Simulation summary

wurtzite Si₀.₅Ge₀.₅, under uniaxial strain of -2% in the [11̄00] direction by HSE06@PBE => calculated E_g (direct) 1.006 eV
ordered W₀.₂₅Mo₀.₇₅S₂ (Cm, #8), +1.5% strain along the [001] axis, no transverse cell relaxation by HSE03 => calculated E_g (direct) 1.827 eV